At the PBEsol0 level, cubic perovskite barium titanium oxide shows a theoretical E_gap of 3.84 eV. Experiment gives BaTiO3 (Pm-3m) a band gap of 3.41 eV (thermal gap from high-temperature equilibrium conductivity (above 600 C), conductivity minimum vs PO2).
At the WC level, 8H-zinc(II) sulfide shows a directionally averaged hole effective mass (harmonic mean) of 0.385 m_0. As measured, ZnS (phase not stated) has a hole mass of 0.58 m_e (300 K, zincblende and wurtzite not distinguished).